According to rev-vdW-DF2, the surface reaction TiCl4* + AlCl3* → AlCl4* + TiCl3* on the Al-terminated γ-TiAl(110) surface (remark: this method missed its lab check; close to its periodic image, so may depend on the cell's size) has an activation energy relative to the separately adsorbed reactants of 0.93 eV.

According to r²SCAN+rVV10//rev-vdW-DF2, the step in which adsorbed WHCl5 and adsorbed H react to give adsorbed WCl5 and adsorbed H2 on W(110) (remark: the same calculation in rev-vdW-DF2 missed its lab check; a pose with a barely broken bond is lower; only an estimate, as no saddle converged) has an activation energy relative to the separately adsorbed reactants of 1.79 eV.

At the rev-vdW-DF2 level, the Langmuir–Hinshelwood step MoO2Cl2* + Zn* → MoO2Cl* + ZnCl* on the (110) surface of Mo precovered with 14.3 Zn per nm² (in-plane cell area 1.12 nm²) (remark: this method missed its lab check on clean surfaces' barriers; the barrier may be too low, as DFT didn't follow the whole path; DFT didn't follow the whole path) shows an activation energy relative to the separately adsorbed reactants of 0.09 eV.

According to r²SCAN+rVV10//rev-vdW-DF2, the step in which adsorbed CH3C(C)CHC(CH3)CHO and adsorbed O react to give adsorbed CH3C(C)CC(CH3)CHO and adsorbed OH on Ru(10-11) (remark: the same calculation in rev-vdW-DF2 missed its lab check) has an activation energy relative to the separately adsorbed reactants of 2.06 eV.

According to RPBE//rev-vdW-DF2, the reaction H2* + I* → HI* + H* on Al-terminated Al3Ti(110) has an activation energy relative to the separately adsorbed reactants of 1.53 eV.

According to optB88-vdW//rev-vdW-DF2, the reaction NH2* + O* → NH* + OH* on Co(0001) (remark: the same calculation in rev-vdW-DF2 missed its lab check) has an activation energy relative to the separately adsorbed reactants of 0.89 eV.

According to RPBE//rev-vdW-DF2, the step in which adsorbed Rh(CH2CHCHCH2) and adsorbed O react to give adsorbed Rh(CH2CHCCH2) and adsorbed OH on Rh(111) has an activation energy relative to the separately adsorbed reactants of 1.57 eV.

At the r²SCAN+rVV10//rev-vdW-DF2 level, the reaction AlH3* + CuCl* → AlH3Cl* + Cu* on Cu(111) (remark: the same calculation in rev-vdW-DF2 missed its lab check; a lower path, on which other bonds change too, may exist; further bonds break past the saddle) shows an activation energy relative to the separately adsorbed reactants of 0.27 eV.

According to optB88-vdW//rev-vdW-DF2, the reaction H2O* + I* → HI* + OH* on Ir(111) (remark: the same calculation in rev-vdW-DF2 missed its lab check) has an activation energy relative to the separately adsorbed reactants of 2.00 eV.

At the RPBE//rev-vdW-DF2 level, the Ni(111) surface reaction Cp + O → cyclo[CCHCHCHCH] + OH (all species adsorbed) shows an activation energy relative to the separately adsorbed reactants of 1.59 eV.

At the r²SCAN+rVV10//rev-vdW-DF2 level, the elementary step Ta(CH3)3Cl2(ads) + H(ads) → Ta(CH3)2Cl2(ads) + CH4(ads) on the Si-terminated (10-12) surface of TaSi2 (remark: the same calculation in rev-vdW-DF2 missed its lab check) shows an activation energy relative to the separately adsorbed reactants of 0.98 eV.

At the optB88-vdW//rev-vdW-DF2 level, the reaction Ti(N(CH3)2)2* + H* → Ti(N(CH3)2)* + HN(CH3)2* on Si/Ti-terminated Ti5Si3(0001) (remark: the same calculation in rev-vdW-DF2 missed its lab check; the program warned about an electronic state; the saddle is only one stage's, and another may be higher; DFT didn't follow the whole path) shows an activation energy relative to the separately adsorbed reactants of 2.15 eV.

According to RPBE//rev-vdW-DF2, the reaction Si2H6* + I* → SiH3SiH2* + HI* on Si-terminated ZrSi2(021) (axes c < a < b) (remark: a pose with a barely broken bond is lower; the path may rise further; only an estimate, as no saddle converged) has an activation energy relative to the separately adsorbed reactants of 0.91 eV.

At the r²SCAN+rVV10//rev-vdW-DF2 level, Cl transfer from ScCp2Cl* to AlI3* to form ScCp2* and AlClI3* on Al/Sc-terminated Al3Sc(111) (remark: the same calculation in rev-vdW-DF2 missed its lab check; further bonds break past the saddle) shows an activation energy relative to the separately adsorbed reactants of 0.86 eV.

At the RPBE//rev-vdW-DF2 level, RhF6(ad) + H(ad) → RhF5(ad) + HF(ad) on RhSi(011) (MnP prototype, Si termination, b < a < c) (remark: only an estimate, as no saddle converged; further bonds break past the saddle) shows an activation energy relative to the separately adsorbed reactants of 1.61 eV.

According to optB88-vdW//rev-vdW-DF2, the reaction CoCp2* + H* → Co(Cp)* + CpH* on Al/Co-terminated CoAl(110) (remark: the same calculation in rev-vdW-DF2 missed its lab check; the program warned about an electronic state; the path may rise further; a lower path, on which other bonds change too, may exist; only an estimate, as no saddle converged) has an activation energy relative to the separately adsorbed reactants of 1.45 eV.